## tetragonal NiRhAl$_{2}$ intermetallic [I$\bar{4}$m2]
DFT (PBEsol) results
remark: without LO-TO splitting
highest zone-center phonon frequency: 369 cm⁻¹

## SrLaAg2Sb2 [P-3m1]
hybrid DFT (HSE06) results
calculated band gap: 0.00 eV

## orthorhombic Fe$_{2}$CoSn$_{3}$ intermetallic [Cmmm]
DFT (PBEsol) results
remark: without LO-TO splitting
highest zone-center phonon frequency: 273 cm⁻¹

## trigonal La$_{2}$YO$_{3}$ (lanthanum yttrium oxide) [P$\bar{3}$m1], (0001) in-plane biaxial strain of -1.2%
hybrid DFT (HSE06) results
volume: 15.6 Å³ per atom

## CdZn3S3Se [R3m], on the lattice of MgZn3S3Se
r²SCAN+D3(BJ)-ATM results
mean electronic relative permittivity: 5.673
long-wavelength refractive index (mean over directions): 2.382

## orthorhombic HfMo intermetallic [Cmme]
DFT (PBEsol) results
calculated band gap: 0.00 eV

## cubic Ba$_{2}$SrSO$_{6}$ [Fm$\bar{3}$m]
hybrid DFT (HSE06) results
Poisson's ratio (Hill average): 0.281
longitudinal speed of sound in a polycrystal: 5.927 km/s
transverse speed of sound in a polycrystal: 3.272 km/s
elastic Debye temperature: 455.2 K

## tetragonal Na$_{2}$Ca$_{2}$AsP [P$\bar{4}$m2]
DFT (PBEsol) results
shear modulus (Hill average): 23.47 GPa
Young's modulus (Hill average): 58.24 GPa
elastic constant C11: 67.75 GPa
elastic constant C12: 25.50 GPa
elastic constant C13: 19.12 GPa
elastic constant C33: 74.23 GPa

## marcasite-type FeSe2 [Pnnm], at 4 GPa
DFT (r2SCAN) results
elastic Debye temperature: 501.3 K
measured: FeSe2 (Pnnm) at ambient pressure: Debye temperature = 366 K (calorimetric)

## rhombohedral Na$_{2}$SrGeCl$_{6}$ [R3], keeping the Ag$_{2}$SrGeCl$_{6}$ lattice
DFT (PBEsol) results
remark: without LO-TO splitting
highest zone-center phonon frequency: 241 cm⁻¹

## LiSbS2 [Pnma]
rVV10 results
elastic Debye temperature: 238.5 K

## monoclinic InAl$_{2}$GaAs$_{2}$Sb$_{2}$ [Pm]
DFT-LDA results
volume: 26.4 Å³ per atom